Simulation summary

[HSE06] monoclinic La4Pt in P2/m: V/N = 37 Å^3/atom
[rev-vdW-DF2] tetragonal Al4GaZn in P4/mmm: V/N = 16 Å^3/atom